Calculated properties

## Bi$_{2}$GeTe$_{4}$, ultrathin sheet, +2% equibiaxial in-plane strain
GGA-PBEsol results
average nearest-neighbour interatomic distance: 3.018 angstrom
height difference Δz between the highest and lowest atoms: 10.91 angstrom
minimum first-shell distance around Bi: 3.043 angstrom
longest Bi–X distance (X = first-shell neighbor): 3.236 angstrom

## Sn2SeS3, sheet, +1.5% biaxial strain in its plane
GGA-PBE results
average nearest-neighbour interatomic distance: 2.641 angstrom
height difference Δz between the highest and lowest atoms: 3.248 angstrom
minimum first-shell distance around S: 2.623 angstrom
longest S–X distance (X = first-shell neighbor): 2.630 angstrom

## P, sheet
GGA-PBEsol results
average nearest-neighbour interatomic distance: 2.213 angstrom
height difference Δz between the highest and lowest atoms: 2.114 angstrom
unit-cell edge length a: 3.283 angstrom
unit-cell edge length b: 4.436 angstrom
⟨d⟩ from the P site to its 3 NNs: 2.221 angstrom

## PdPtSe$_{2}$ (R3m), in the unit cell of PdPtTe$_{2}$
rev-vdW-DF2 results
average nearest-neighbour interatomic distance: 2.536 angstrom
⟨d⟩ from the Se site to its 3 NNs: 2.536 angstrom

## TiNbMo2 (C2/m), +1.5% shear strain between [001] and [010]
GGA-PBE results
average nearest-neighbour interatomic distance: 2.713 angstrom
minimum first-shell distance around Ti: 2.713 angstrom
longest Ti–X distance (X = first-shell neighbor): 3.227 angstrom

## BiS$_{3}$Sb, ultrathin sheet
DFT-LDA results
average nearest-neighbour interatomic distance: 2.688 angstrom
height difference Δz between the highest and lowest atoms: 6.534 angstrom
unit-cell edge length a: 3.899 angstrom
unit-cell edge length b: 6.767 angstrom
mean first-shell distance at the S site: 2.783 angstrom

## quartz (O$_{2}$Si) (P3$_{1}$21), uniaxial ε_[0001] = +2%, ε$_{⊥}$ = 0
GGA-PBEsol results
average nearest-neighbour interatomic distance: 1.622 angstrom
minimum first-shell distance around Si: 1.622 angstrom
longest Si–X distance (X = first-shell neighbor): 1.625 angstrom

## Si2GeSn (P-6m2), +2.4% biaxial strain in the (0001) plane, other dimensions held
GGA-PBEsol results
average nearest-neighbour interatomic distance: 2.487 angstrom
minimum first-shell distance around Si: 2.397 angstrom
longest Si–X distance (X = first-shell neighbor): 2.611 angstrom

## AsO$_{6}$Sr$_{2}$V (P4/mmm), in the unit cell of Sr$_{2}$SbVO$_{6}$
GGA-PBEsol results
average nearest-neighbour interatomic distance: 2.126 angstrom
⟨d⟩ from the As site to its 6 NNs: 2.014 angstrom

## tetragonal Mo2B (I4/mcm), +2% biaxial strain in the (001) plane, other dimensions held
r²SCAN results
average nearest-neighbour interatomic distance: 2.401 angstrom
minimum first-shell distance around Mo: 2.413 angstrom
longest Mo–X distance (X = first-shell neighbor): 3.058 angstrom

## I$_{3}$P (R$\bar{3}$), uniaxial ε_[1$\bar{1}$00] = -1.5%, ε$_{⊥}$ = 0
r2SCAN+D3(BJ) results
average nearest-neighbour interatomic distance: 2.489 angstrom
minimum first-shell distance around P: 2.488 angstrom
longest P–X distance (X = first-shell neighbor): 2.491 angstrom

## LuN$_{3}$Y$_{2}$ (Immm), in the unit cell of LuSc$_{2}$N$_{3}$
GGA-PBE results
average nearest-neighbour interatomic distance: 2.289 angstrom
⟨d⟩ from the Y site to its 6 NNs: 2.312 angstrom

## NbO$_{8}$V$_{3}$ (P2/m), under +3.6% shear between [100] and [010]
GGA-PBEsol results
average nearest-neighbour interatomic distance: 1.905 angstrom
minimum first-shell distance around O: 1.828 angstrom
longest O–X distance (X = first-shell neighbor): 2.089 angstrom

## Mn$_{4}$SeTe$_{3}$ (Pmm2), under +1.8% shear between [100] and [001]
rev-vdW-DF2 results
average nearest-neighbour interatomic distance: 2.584 angstrom
minimum first-shell distance around Te: 2.649 angstrom
longest Te–X distance (X = first-shell neighbor): 2.658 angstrom

## GeS$_{4}$Sn (P$\bar{3}$m1), in the unit cell of SnGeSe$_{4}$
rev-vdW-DF2 results
average nearest-neighbour interatomic distance: 2.580 angstrom
⟨d⟩ from the S site to its 3 NNs: 2.580 angstrom

## BaO$_{6}$SrTi$_{2}$ (P4/mmm), in the unit cell of BaSrZr$_{2}$O$_{6}$
DFT-LDA results
average nearest-neighbour interatomic distance: 2.214 angstrom
⟨d⟩ from the Ti site to its 6 NNs: 2.061 angstrom

## GeO$_{6}$Si$_{2}$ (C222), +1% (001) biaxial strain, out-of-plane dimension fixed
DFT-LDA results
average nearest-neighbour interatomic distance: 1.628 angstrom
minimum first-shell distance around O: 1.614 angstrom
longest O–X distance (X = first-shell neighbor): 1.727 angstrom

## Bi$_{2}$ClO$_{4}$Y (P4/mmm), +2.25% (110) biaxial strain, out-of-plane dimension fixed
GGA-PBEsol results
average nearest-neighbour interatomic distance: 2.402 angstrom
minimum first-shell distance around Cl: 3.391 angstrom
longest Cl–X distance (X = first-shell neighbor): 3.889 angstrom

## GaInN$_{2}$ (P4/mmm), in the unit cell of ScInN$_{2}$
GGA-PBEsol results
average nearest-neighbour interatomic distance: 2.277 angstrom
⟨d⟩ from the Ga site to its 6 NNs: 2.286 angstrom

## ClF$_{2}$NTi$_{2}$ (Pmmm), uniaxial ε_[010] = -3%, ε$_{⊥}$ = 0
GGA-PBEsol results
average nearest-neighbour interatomic distance: 2.033 angstrom
minimum first-shell distance around F: 1.911 angstrom
longest F–X distance (X = first-shell neighbor): 1.911 angstrom

## GeO$_{4}$Si (C222$_{1}$), under +1.2% shear between [010] and [100]
GGA-PBE results
remark: doubtful
average nearest-neighbour interatomic distance: 1.667 angstrom
minimum first-shell distance around Ge: 1.768 angstrom
longest Ge–X distance (X = first-shell neighbor): 1.771 angstrom

## CuFe$_{2}$S$_{4}$Sc (P4/mmm), in the unit cell of ScCuMn$_{2}$S$_{4}$
GGA-PBE results
average nearest-neighbour interatomic distance: 2.374 angstrom
⟨d⟩ from the Fe site to its 5 NNs: 2.258 angstrom

## gamma-CMo (P$\bar{6}$m2), under +0.75% shear between [1$\bar{1}$00] and [11$\bar{2}$0]
GGA-PBE results
average nearest-neighbour interatomic distance: 2.197 angstrom
minimum first-shell distance around Mo: 2.197 angstrom
longest Mo–X distance (X = first-shell neighbor): 2.201 angstrom

## CuOScSe (Pmm2), in the unit cell of ScCuOTe
GGA-PBE results
average nearest-neighbour interatomic distance: 2.203 angstrom
⟨d⟩ from the Se site to its 2 NNs: 2.456 angstrom

## Bi$_{2}$STe$_{2}$, ultrathin sheet, +3.6% uniaxial strain along the shortest lattice vector, other dimensions fixed
GGA-PBE results
average nearest-neighbour interatomic distance: 3.040 angstrom
height difference Δz between the highest and lowest atoms: 6.954 angstrom
minimum first-shell distance around Bi: 3.028 angstrom
longest Bi–X distance (X = first-shell neighbor): 3.071 angstrom

## CdGa$_{4}$MgO$_{8}$ (F$\bar{4}$3m), +2% (001) biaxial strain, out-of-plane dimension fixed
GGA-PBEsol results
average nearest-neighbour interatomic distance: 2.026 angstrom
minimum first-shell distance around O: 2.005 angstrom
longest O–X distance (X = first-shell neighbor): 2.136 angstrom

## Cl$_{6}$LiNb (R$\bar{3}$), uniaxial ε_[0001] = -2.4%, ε$_{⊥}$ = 0
GGA-PBEsol results
average nearest-neighbour interatomic distance: 2.371 angstrom
minimum first-shell distance around Nb: 2.349 angstrom
longest Nb–X distance (X = first-shell neighbor): 2.349 angstrom

## GeNiPtSi (P2$_{1}$/m), under +4.5% shear between [001] and [010]
GGA-PBE results
average nearest-neighbour interatomic distance: 2.384 angstrom
minimum first-shell distance around Ni: 2.358 angstrom
longest Ni–X distance (X = first-shell neighbor): 2.775 angstrom

## Sb$_{10}$Te$_{3}$ (R$\bar{3}$m), +3% (0001) biaxial strain, out-of-plane dimension fixed
GGA-PBEsol results
average nearest-neighbour interatomic distance: 3.011 angstrom
minimum first-shell distance around Te: 3.050 angstrom
longest Te–X distance (X = first-shell neighbor): 3.497 angstrom

## GeSb2Se4, sheet, +1% uniaxial strain in its plane, at right angles to a shortest lattice vector
rev-vdW-DF2 results
average nearest-neighbour interatomic distance: 2.783 angstrom
height difference Δz between the highest and lowest atoms: 10.49 angstrom
minimum first-shell distance around Sb: 2.794 angstrom
longest Sb–X distance (X = first-shell neighbor): 3.003 angstrom
in-plane strain perpendicular to the loading direction: -0.253 %

## BaHf3O6 (P4/mmm), on the lattice of BaTi3O6
GGA-PBE results
average nearest-neighbour interatomic distance: 2.102 angstrom
mean first-shell distance at the Hf site: 2.306 angstrom

## BiO$_{4}$PTa$_{2}$Te$_{4}$ (Cm), in the unit cell of BiPTa$_{2}$O$_{4}$Se$_{4}$
GGA-PBEsol results
average nearest-neighbour interatomic distance: 2.194 angstrom
mean first-shell distance at the Te site: 2.685 angstrom